DFT results

At the MACE-MPA-0 (machine-learned potential) level, Cu5 Ni1 Sn2 (Amm2) (remark: without LO-TO splitting) shows a highest-frequency Γ mode without LO–TO splitting of 200 1/cm.
At the r2SCAN level, In3GaAlP5 (R3m) shows a lowest optical-branch frequency at the BZ center (negative for an imaginary mode) of 44.48 1/cm.
According to PET-OMat-S (machine-learned potential), Ag5Sn (P-62m) (-1% biaxial strain in the (0001) plane) has a ΔE vs. the undeformed cell of 1.241 meV/atom and a mean biaxial stress (tension positive) of -1.091 GPa.
At the PET-MAD-S 1.6 (machine-learned potential) level, Ba1 La2 Se3 (P-3m1) shows a V/N of 31 Å³ per atom.
At the rVV10 level, Ga1 Na1 S1 Te1 (P-3m1) shows a density of states N(E) averaged over approximately E_F ± 0.2 eV of 0.802 states/eV per atom.
At the EV93 level, Au1 Cl1 Li2 (Fm-3m) (remark: doubtful) shows an average high-frequency dielectric constant of 6.842 and a mean long-wavelength refractive index of 2.616.
At the r2SCAN level, Ba1 Mg2 P2 (Fddd) shows a K_0 of 54 GPa.
At the HISS level, CuCdInS3 (Cm) (remark: doubtful) shows a hole effective mass (harmonic mean over directions) of 0.494 m₀.
According to rVV10, Na4 S1 Se1 (P4/mmm) (remark: doubtful: it includes the strain energy of another functional's geometry) has an enthalpy of mixing ΔH_mix from the Fm-3m end members Na2Se and Na2S of 4.597 meV/atom.
According to HSE06, Au1 Ba1 P1 Sr1 (F-43m) has a m_e* of 0.16 m₀.
At the HSE06+D3 level, As2Se3 (arsenic triselenide) (P-3m1) (biaxial ε_∥ = +0.8%, (0001) plane) shows a lowest optical-branch frequency at the BZ center (negative for an imaginary mode) of -29.70 1/cm.
According to PET-MAD-S 1.6 (machine-learned potential), CaMg5Bi4 (P-3m1) has a ΔH_f of -0.5 eV atom⁻¹.